Relaxed structures from a DFT study of Cl on S's site at the perfect screw dislocation in ZnS (F-43m)

They can include metastable forms and reference structures, such as a clean host or a free molecule. Learned potentials proposed many of the starting structures, and made any amorphous part.

The defect in the dipole's cell (ClS287Zn288), relaxed in r2SCAN:
576
Lattice="20.1315 -18.6379 1.9058 19.5898 18.6379 -1.9058 0 0 15.2456" pbc="T T T"
S 11.741 8.914 -0.912
Zn 27.184 9.75 -0.756
Zn 24.972 6.648 -0.66
Zn 13.948 9.658 -0.676
S 24.979 8.976 -0.609
S 13.945 11.989 -0.622
S 22.777 5.854 -0.541
Zn 18.359 6.575 -0.527
S 18.363 8.908 -0.536
Zn 20.558 9.706 -0.514
S 20.55 12.036 -0.399
Zn 16.139 12.771 -0.436
Zn 22.744 12.835 -0.438
S 16.097 15.096 -0.197
S 22.697 15.164 -0.211
Zn 18.281 15.902 -0.141
S 1.881 -0.383 0.157
Zn 4.061 0.426 0.211
Zn 37.183 0.354 0.235
Zn 25.168 -2.655 0.274
S 34.99 -0.452 0.315
Zn 11.92 -2.74 0.399
S 8.47 -0.348 0.407
S 4.03 2.75 0.441
Zn 30.825 0.443 0.532
S 29.636 -3.384 0.631
Zn 6.22 3.535 0.618
Zn 32.744 3.477 0.614
S 6.223 5.864 0.67
Zn 29.658 -5.758 0.801
S 30.519 2.701 0.798
S 32.714 5.801 0.77
Zn 8.432 6.605 0.893
Zn 28.292 6.623 1.009
Zn 10.634 9.705 0.963
Zn 9.795 -5.758 1.121
S 10.655 2.681 1.069
S 12.852 5.781 1.13
S 28.288 8.954 1.122
Zn 10.635 0.353 1.163
S 26.082 5.877 1.235
S 15.056 8.885 1.242
S 7.592 -6.553 1.301
Zn 12.864 3.443 1.275
Zn 26.062 3.556 1.285
Zn 15.054 6.552 1.286
Zn 23.865 9.741 1.314
S 9.808 -3.427 1.358
Cl 28.261 -0.24 1.444
S 17.284 2.683 1.449
S 19.471 5.815 1.386
Zn 21.664 6.614 1.368
S 21.669 8.945 1.384
Zn 17.253 9.671 1.367
S 23.861 12.072 1.446
Zn 31.785 -2.742 1.512
S 23.883 2.758 1.458
Zn 19.474 3.484 1.493
S 17.247 12.002 1.464
Zn 19.438 12.801 1.519
Zn 5.293 -2.663 1.629
S 15.128 -0.457 1.573
S 21.733 -0.383 1.739
Zn 17.311 0.353 1.661
Zn 23.899 0.441 1.678
S 19.393 15.128 1.742
Zn 21.578 15.936 1.723
S 19.663 -3.509 2.066
Zn 15.254 -2.761 2.077
Zn 21.842 -2.702 2.09
S 5.168 -0.358 2.099
S 38.302 -0.418 2.11
Zn 0.767 0.39 2.084
Zn 19.751 -15.155 2.313
S 17.516 -6.634 2.348
Zn 19.704 -5.836 2.293
S 13.084 -3.555 2.311
S 26.276 -3.459 2.268
Zn 33.833 0.31 2.272
Zn 7.34 0.448 2.315
S 17.556 -15.954 2.355
S 19.741 -12.824 2.423
Zn 21.936 -12.031 2.44
S 21.934 -9.698 2.427
Zn 17.523 -8.963 2.445
S 24.117 -6.579 2.372
S 31.613 -0.505 2.431
Zn 15.333 -12.074 2.522
Zn 24.132 -8.916 2.5
Zn 26.31 -5.821 2.495
S 33.822 2.653 2.489
S 7.334 2.766 2.536
S 15.326 -9.745 2.573
Zn 13.104 -5.869 2.55
Zn 28.507 -3.075 2.56
S 28.56 -9.695 2.693
Zn 31.603 6.585 2.707
S 30.761 -6.592 2.756
Zn 29.4 3.474 2.782
S 9.54 5.813 2.829
Zn 10.902 -8.912 2.855
Zn 9.538 3.476 2.931
S 29.397 5.807 2.879
S 11.74 8.908 2.9
S 10.901 -6.58 2.981
Zn 11.746 6.571 3.009
Zn 13.947 9.656 3.134
Zn 27.183 9.747 3.056
Zn 32.964 -5.872 3.178
Zn 6.473 -5.782 3.239
S 11.806 -0.519 3.218
S 13.97 2.651 3.212
S 27.191 2.745 3.163
S 16.163 5.78 3.208
Zn 24.969 6.646 3.155
S 24.977 8.974 3.204
S 13.947 11.987 3.183
Zn 16.165 3.446 3.333
S 22.775 5.851 3.272
Zn 18.358 6.575 3.285
S 18.362 8.907 3.275
Zn 20.556 9.706 3.297
S 32.941 -3.546 3.408
Zn 8.593 -2.618 3.415
Zn 13.981 0.31 3.43
S 20.587 2.718 3.412
Zn 22.771 3.524 3.366
S 20.55 12.036 3.412
Zn 16.14 12.771 3.374
Zn 22.743 12.835 3.374
S 6.422 -3.446 3.487
Zn 27.092 0.466 3.521
Zn 35.125 -2.762 3.632
S 18.437 -0.418 3.597
S 24.975 -0.387 3.613
Zn 20.617 0.392 3.626
S 16.101 15.096 3.615
S 22.698 15.164 3.599
Zn 18.284 15.904 3.669
Zn 18.545 -2.736 3.949
S 16.368 -3.543 4.002
S 22.952 -3.486 4.03
S 1.879 -0.384 3.967
Zn 4.06 0.424 4.022
Zn 37.175 0.354 4.041
Zn 25.131 -2.691 4.128
S 34.981 -0.456 4.12
S 20.86 -15.921 4.206
S 20.811 -6.608 4.213
Zn 16.404 -5.866 4.25
Zn 11.919 -2.742 4.21
S 8.471 -0.349 4.218
Zn 16.437 -15.191 4.281
Zn 23.05 -15.123 4.256
S 23.044 -12.793 4.349
Zn 18.628 -12.065 4.336
S 18.628 -9.733 4.349
Zn 20.822 -8.94 4.327
Zn 23.001 -5.817 4.26
S 4.028 2.748 4.252
S 16.43 -12.858 4.412
S 25.242 -9.679 4.423
S 14.214 -6.65 4.444
S 27.444 -6.583 4.433
Zn 6.219 3.531 4.43
Zn 32.728 3.452 4.432
Zn 25.242 -12.012 4.468
Zn 14.214 -8.976 4.492
S 29.697 -3.534 4.508
Zn 30.485 0.36 4.53
S 6.221 5.86 4.482
Zn 27.448 -8.924 4.576
S 30.515 2.681 4.637
S 32.708 5.785 4.584
S 12.006 -9.721 4.73
Zn 29.669 -5.877 4.664
Zn 8.43 6.598 4.707
Zn 28.292 6.614 4.817
Zn 10.638 9.676 4.791
Zn 9.794 -5.76 4.933
S 10.655 2.679 4.881
S 12.851 5.779 4.943
S 28.288 8.947 4.931
Zn 10.635 0.351 4.975
S 26.084 5.862 5.04
S 7.591 -6.556 5.113
Zn 12.864 3.441 5.087
Zn 26.075 3.539 5.091
Zn 15.054 6.551 5.098
S 15.056 8.883 5.052
Zn 23.864 9.74 5.126
S 9.807 -3.429 5.169
S 19.47 5.814 5.197
Zn 21.663 6.614 5.181
S 21.667 8.945 5.196
Zn 17.252 9.671 5.178
Zn 31.85 -2.74 5.345
S 28.336 -0.394 5.275
S 17.283 2.682 5.261
S 23.888 2.745 5.269
Zn 19.473 3.483 5.306
S 17.248 12.001 5.275
S 23.86 12.072 5.258
Zn 19.438 12.802 5.33
Zn 5.294 -2.664 5.441
S 15.129 -0.458 5.385
Zn 17.312 0.352 5.474
Zn 23.892 0.424 5.517
Zn 21.58 15.937 5.534
S 21.723 -0.389 5.558
S 19.396 15.129 5.552
S 19.654 -3.514 5.879
Zn 15.253 -2.763 5.889
Zn 21.833 -2.708 5.906
S 5.169 -0.358 5.91
S 38.3 -0.416 5.915
Zn 0.766 0.391 5.893
Zn 19.746 -15.157 6.123
Zn 19.699 -5.841 6.106
S 13.083 -3.557 6.122
S 26.274 -3.465 6.065
Zn 33.849 0.317 6.08
Zn 7.34 0.447 6.127
S 17.551 -15.956 6.165
S 19.738 -12.826 6.235
S 21.934 -9.699 6.239
S 17.511 -6.638 6.16
S 24.124 -6.578 6.183
Zn 28.444 -2.653 6.207
Zn 15.324 -12.082 6.334
Zn 21.934 -12.032 6.252
Zn 17.519 -8.968 6.256
Zn 24.131 -8.913 6.313
Zn 26.326 -5.807 6.308
S 31.669 -0.522 6.271
S 33.829 2.655 6.305
S 7.334 2.765 6.347
S 15.322 -9.752 6.384
Zn 13.103 -5.871 6.362
S 28.559 -9.704 6.508
Zn 31.605 6.585 6.518
S 30.779 -6.628 6.601
Zn 29.397 3.488 6.59
S 9.54 5.81 6.642
Zn 10.9 -8.916 6.666
Zn 9.538 3.475 6.744
S 29.398 5.819 6.694
S 11.745 8.899 6.724
S 10.9 -6.583 6.792
Zn 11.748 6.564 6.826
Zn 13.952 9.647 6.949
Zn 27.183 9.746 6.864
Zn 32.98 -5.889 6.993
S 11.806 -0.519 7.03
S 13.969 2.651 7.025
S 27.197 2.752 6.975
S 16.162 5.78 7.02
Zn 24.973 6.638 6.961
S 24.978 8.969 7.012
S 13.955 11.976 7.002
Zn 6.472 -5.782 7.051
Zn 16.165 3.445 7.145
S 22.777 5.848 7.081
Zn 18.357 6.575 7.096
S 18.361 8.908 7.087
Zn 20.555 9.707 7.109
S 32.962 -3.571 7.238
Zn 8.592 -2.619 7.227
Zn 13.982 0.31 7.242
Zn 27.202 0.433 7.198
S 20.59 2.718 7.223
Zn 22.777 3.52 7.173
S 20.548 12.038 7.224
Zn 16.145 12.768 7.187
Zn 22.742 12.838 7.185
S 6.422 -3.447 7.299
S 18.436 -0.418 7.412
S 25.028 -0.365 7.422
Zn 20.616 0.391 7.445
S 16.112 15.092 7.429
S 22.697 15.166 7.412
Zn 35.134 -2.763 7.451
Zn 18.291 15.904 7.481
S 16.367 -3.544 7.814
S 22.959 -3.48 7.839
Zn 18.543 -2.736 7.763
S 1.883 -0.382 7.775
Zn 4.063 0.427 7.832
Zn 25.138 -2.67 7.916
S 34.997 -0.456 7.931
Zn 37.184 0.356 7.853
S 20.86 -15.92 8.016
S 20.814 -6.605 8.024
Zn 11.92 -2.742 8.022
S 8.47 -0.35 8.031
Zn 16.439 -15.189 8.094
Zn 23.051 -15.121 8.067
Zn 18.629 -12.063 8.147
Zn 20.823 -8.937 8.138
Zn 16.403 -5.866 8.062
Zn 23.006 -5.81 8.066
S 4.03 2.751 8.062
S 16.431 -12.856 8.223
S 23.046 -12.791 8.16
S 18.629 -9.731 8.16
S 25.247 -9.674 8.234
S 27.451 -6.569 8.241
S 29.675 -3.451 8.215
Zn 6.221 3.536 8.241
Zn 32.727 3.453 8.243
Zn 25.244 -12.007 8.279
Zn 14.215 -8.976 8.303
S 14.214 -6.65 8.256
Zn 30.497 0.355 8.34
S 6.223 5.865 8.293
Zn 27.453 -8.91 8.385
Zn 29.655 -5.787 8.442
S 30.517 2.683 8.444
S 32.711 5.788 8.395
S 12.007 -9.72 8.541
Zn 8.432 6.606 8.517
Zn 28.29 6.621 8.628
Zn 10.633 9.707 8.593
Zn 9.793 -5.76 8.744
S 10.655 2.679 8.694
S 28.288 8.954 8.743
Zn 10.635 0.351 8.787
S 12.853 5.778 8.759
S 26.085 5.864 8.85
S 7.591 -6.557 8.923
Zn 12.864 3.441 8.9
Zn 26.081 3.536 8.892
Zn 15.055 6.55 8.912
S 15.058 8.882 8.869
Zn 23.865 9.742 8.932
S 9.808 -3.429 8.98
S 19.471 5.815 9.008
Zn 21.664 6.614 8.989
S 21.669 8.945 9.006
Zn 17.254 9.67 8.992
Zn 31.793 -2.748 9.136
S 28.337 -0.36 9.106
S 17.284 2.683 9.072
S 23.892 2.749 9.08
Zn 19.475 3.484 9.116
S 17.248 12.001 9.091
S 23.86 12.073 9.068
Zn 19.438 12.803 9.144
S 15.129 -0.457 9.198
Zn 5.293 -2.662 9.252
Zn 17.312 0.353 9.287
Zn 23.92 0.427 9.313
Zn 21.579 15.938 9.348
S 21.742 -0.383 9.368
S 19.394 15.13 9.369
S 19.659 -3.51 9.69
Zn 15.255 -2.762 9.702
Zn 21.839 -2.702 9.713
S 5.168 -0.356 9.722
S 38.315 -0.415 9.723
Zn 0.777 0.394 9.704
Zn 19.751 -15.154 9.935
Zn 19.703 -5.837 9.916
S 13.084 -3.555 9.934
S 26.282 -3.452 9.863
Zn 33.861 0.321 9.882
Zn 7.34 0.45 9.938
S 17.558 -15.954 9.977
S 19.742 -12.823 10.046
S 21.938 -9.695 10.05
S 17.514 -6.635 9.971
S 24.129 -6.571 9.992
Zn 28.452 -2.624 9.953
Zn 15.325 -12.08 10.146
Zn 21.937 -12.028 10.063
Zn 17.521 -8.965 10.068
Zn 24.135 -8.906 10.122
Zn 26.329 -5.792 10.111
S 31.682 -0.514 10.086
S 33.836 2.659 10.114
S 15.324 -9.75 10.196
Zn 13.104 -5.869 10.173
S 7.335 2.769 10.158
S 28.561 -9.694 10.318
Zn 31.607 6.591 10.327
S 30.767 -6.593 10.388
Zn 29.399 3.499 10.387
Zn 10.902 -8.913 10.477
S 9.541 5.817 10.453
S 29.4 5.829 10.504
S 11.74 8.916 10.53
S 10.902 -6.581 10.603
Zn 9.539 3.48 10.554
Zn 11.746 6.578 10.635
Zn 27.183 9.752 10.675
Zn 32.974 -5.885 10.797
S 11.806 -0.518 10.841
S 13.97 2.651 10.837
S 27.198 2.772 10.79
S 16.165 5.78 10.833
Zn 24.971 6.649 10.763
S 24.978 8.977 10.821
Zn 13.949 9.655 10.761
S 13.947 11.985 10.813
Zn 6.472 -5.781 10.86
S 22.778 5.852 10.891
Zn 18.36 6.575 10.907
S 18.364 8.908 10.899
Zn 20.558 9.706 10.92
S 32.96 -3.565 11.023
Zn 8.593 -2.617 11.038
Zn 27.207 0.454 11.002
S 20.591 2.719 11.034
Zn 16.166 3.446 10.956
Zn 22.777 3.523 10.979
S 20.55 12.037 11.036
Zn 16.139 12.77 11
Zn 22.744 12.836 10.996
S 6.422 -3.445 11.11
Zn 13.982 0.31 11.054
S 18.443 -0.416 11.222
S 25.038 -0.356 11.238
Zn 20.625 0.393 11.249
S 16.098 15.096 11.245
S 22.698 15.165 11.224
Zn 35.134 -2.765 11.255
Zn 18.281 15.905 11.296
S 16.372 -3.54 11.626
S 22.965 -3.475 11.648
Zn 18.55 -2.733 11.575
S 1.882 -0.381 11.591
Zn 4.062 0.428 11.645
Zn 25.145 -2.664 11.711
S 35.022 -0.454 11.726
Zn 37.206 0.36 11.658
S 20.865 -15.917 11.827
S 20.818 -6.601 11.835
Zn 11.92 -2.74 11.833
S 8.47 -0.348 11.841
Zn 16.446 -15.185 11.904
Zn 23.055 -15.118 11.878
Zn 20.827 -8.933 11.948
Zn 16.407 -5.863 11.873
Zn 23.01 -5.806 11.874
S 4.031 2.753 11.875
S 16.435 -12.852 12.034
S 23.049 -12.787 11.971
Zn 18.633 -12.06 11.958
S 18.632 -9.728 11.971
S 25.249 -9.668 12.045
S 27.451 -6.56 12.049
S 29.67 -3.432 12.026
Zn 32.738 3.462 12.048
Zn 25.246 -12.002 12.09
Zn 14.217 -8.972 12.114
S 14.217 -6.647 12.067
Zn 30.517 0.375 12.097
Zn 6.221 3.538 12.053
S 6.224 5.868 12.104
Zn 27.454 -8.901 12.194
Zn 29.652 -5.771 12.24
S 30.524 2.697 12.244
S 32.715 5.795 12.205
Zn 8.433 6.611 12.328
S 12.009 -9.714 12.352
Zn 28.293 6.632 12.436
Zn 10.631 9.717 12.403
S 10.655 2.682 12.504
Zn 9.794 -5.757 12.554
Zn 10.635 0.353 12.597
S 12.853 5.782 12.566
S 28.289 8.962 12.554
S 7.591 -6.552 12.734
Zn 12.864 3.444 12.71
Zn 26.068 3.574 12.685
S 26.082 5.891 12.658
Zn 15.055 6.553 12.722
S 15.057 8.886 12.678
Zn 23.867 9.741 12.746
S 9.808 -3.427 12.791
S 19.473 5.815 12.819
Zn 21.666 6.615 12.8
S 21.67 8.946 12.818
Zn 17.254 9.671 12.802
Zn 31.8 -2.79 12.926
S 28.358 -0.338 12.929
S 17.285 2.684 12.883
S 23.892 2.757 12.89
Zn 19.474 3.485 12.925
S 17.247 12.002 12.901
S 23.862 12.072 12.88
S 15.13 -0.456 13.008
Zn 19.438 12.802 12.954
Zn 5.294 -2.662 13.064
Zn 17.312 0.354 13.095
Zn 23.915 0.433 13.117
S 21.745 -0.381 13.18
S 19.393 15.129 13.178
Zn 21.578 15.937 13.158
S 19.668 -3.506 13.503
Zn 15.256 -2.76 13.512
Zn 21.85 -2.701 13.527
S 5.168 -0.356 13.534
S 38.306 -0.415 13.544
Zn 0.771 0.392 13.519
Zn 19.757 -15.15 13.746
Zn 19.706 -5.834 13.727
S 13.085 -3.553 13.745
S 26.281 -3.45 13.669
Zn 33.922 0.334 13.669
Zn 7.34 0.45 13.749
S 17.564 -15.95 13.787
S 17.518 -6.632 13.782
S 24.13 -6.567 13.804
Zn 28.434 -2.603 13.753
S 31.737 -0.506 13.821
S 19.745 -12.82 13.857
Zn 21.94 -12.025 13.874
S 21.94 -9.692 13.861
Zn 17.524 -8.961 13.878
Zn 24.137 -8.903 13.933
Zn 26.331 -5.793 13.921
S 33.843 2.667 13.922
Zn 15.33 -12.075 13.955
S 15.327 -9.745 14.006
Zn 13.106 -5.867 13.984
S 7.335 2.768 13.97
S 28.56 -9.688 14.129
Zn 31.612 6.6 14.135
S 30.761 -6.577 14.195
Zn 29.415 3.519 14.178
Zn 10.904 -8.908 14.287
S 9.541 5.816 14.262
S 29.405 5.842 14.313
S 10.903 -6.576 14.415
Zn 9.539 3.479 14.365
Zn 11.746 6.576 14.444
Zn 32.971 -5.876 14.613
S 13.97 2.653 14.647
S 27.196 2.846 14.593
S 16.164 5.781 14.643
Zn 6.473 -5.781 14.673
S 11.806 -0.517 14.652
Zn 27.141 0.567 14.677
S 32.932 -3.554 14.848
Zn 8.593 -2.617 14.849
S 20.589 2.721 14.845
Zn 16.165 3.447 14.767
Zn 22.774 3.528 14.789
S 6.422 -3.445 14.921
Zn 13.982 0.311 14.864
S 18.439 -0.416 15.031
Zn 35.115 -2.759 15.069
S 25.051 -0.341 15.051
Zn 20.617 0.395 15.057
S 16.371 -3.54 15.436
Zn 18.548 -2.733 15.383
S 22.984 -3.465 15.467
S 20.864 -15.918 15.64
S 20.821 -6.597 15.646
Zn 16.454 -15.178 15.714
Zn 23.054 -15.119 15.69
Zn 16.407 -5.863 15.683
Zn 23.012 -5.801 15.685
S 16.438 -12.847 15.845
S 23.049 -12.788 15.783
Zn 18.636 -12.057 15.769
S 18.634 -9.725 15.782
Zn 20.828 -8.93 15.759
Zn 25.247 -12.003 15.901
S 25.25 -9.668 15.856
Zn 14.22 -8.97 15.925
S 14.218 -6.645 15.878
S 27.452 -6.553 15.865
Zn 27.456 -8.9 16.008
S 12.011 -9.708 16.163
